Simulation summary

Compound  Space group  Case  Method  Remark  Result
rhodium metal  Fm3̄m  step running along the [001] direction on the (110) facet, no reconstruction, monolayer-high  PBEsol  the same calculation in r2SCAN+rVV10 missed its lab check; not converged with the slab's thickness or the k-mesh  isolated-step energy per unit length (extrapolated from terrace widths of 4.0 to 14.7 Å) 75.4 meV/Å
molybdenum disilicide  -  step running along the [11̄0] direction on the (110) facet, C11b type, unreconstructed surface, single-layer step  r2SCAN+rVV10 on rescaled PBEsol geometries  this method missed its lab check; not converged with the slab's thickness or the k-mesh  isolated-step energy per unit length (extrapolated from terrace widths of 7.8 to 15.6 Å) 66.7 meV/Å
TiN  Fm-3m  A step (close-packed, with a square microfacet) on the Ti-ended (111) surface, unreconstructed, one layer high  PBEsol  the same calculation in r2SCAN+rVV10 missed its lab check; the unreconstructed terrace may be unstable against steps  isolated-step energy per unit length (extrapolated from terrace widths of 4.3 to 12.0 Å) -207.6 meV/Å